Computed values

A zirconium-on-yttrium substitution in Y2Pd9Te (P4/mmm, tetragonal) (1 out of 4) was studied in HSE06, where its density of states within about 0.4 eV of the Fermi level equals 0.324 states/eV per atom.
Within HISS, a slab cut parallel to the (100) plane of WIr3 (approximately 9 Å in thickness, {0001}-oriented in the parent hexagonal frame, cobalt in place of the outermost iridium) (remark: doubtful) is found to have a work function of 4.5 eV.